First-principles data

Within PBEsol on HSE06 geometries, the Ca_Al–Sc_Al pair in aluminium nitride (AlN) (charge +1, spin 1, about Cs symmetry, nucleus: N with 4 Al at 1.85 to 1.90 Å, 2.8 Å from the atom with the most spin, mean of 2 alike) is found to have an a_iso(¹⁴N) of 0.82 MHz, a ¹⁴N anisotropic hyperfine constant b (A∥ = a + 2b) of 1.68 MHz, a quadrupolar coupling constant CQ for nitrogen-14 of 0.09 MHz and a spin-up minus spin-down electron count in the atom's Voronoi cell of 0.065 electrons.
Within PBEsol on HSE06 geometries, the C_N–C_N pair in boron nitride (BN) [F-43m] (charge -1, spin 1/2, about C2v symmetry, nucleus: N with 4 B at 1.56 to 1.59 Å, 2.58 Å from the atom with the most spin, mean of 2 alike) is found to have an a_iso(¹⁴N) of 5.73 MHz, a ¹⁴N anisotropic hyperfine constant b (A∥ = a + 2b) of 2.15 MHz, a quadrupolar coupling constant CQ for nitrogen-14 of 0.21 MHz and a spin-up minus spin-down electron count in the atom's Voronoi cell of 0.035 electrons.
Within DD-PBE0 on HSE06 geometries, the Mn_Ga–v_N pair in gallium mononitride (GaN) (charge +3, spin 2, about Cs symmetry, nucleus: N with 1 Mn at 1.91 Å and 3 Ga at 1.97 to 1.99 Å, 1.91 Å from the atom with the most spin) is found to have an a_iso(¹⁴N) of -2.63 MHz, a ¹⁴N anisotropic hyperfine constant b (A∥ = a + 2b) of -1.59 MHz, a quadrupolar coupling constant CQ for nitrogen-14 of 1.01 MHz and a spin-up minus spin-down electron count in the atom's Voronoi cell of -0.051 electrons.